First-principles data

| crystal | case | theory | remark | shortest distance from the molecule's O to the surface's Cu [Å] | shortest distance from the molecule's Cu to the surface's Cu [Å] | elongation of the molecule's most stretched Cu-N bond on adsorption [%] | net Bader charge of the adsorbed molecule [e] |
|---|---|---|---|---|---|---|---|
| bare (111) face of copper | bis(1-dimethylamino-2-propoxo)copper adsorbed, in-plane cell area 1.48 nm² | r2SCAN+rVV10 | a lower, reacted state exists | 2.02 | 2.55 | 16 | -0.39 |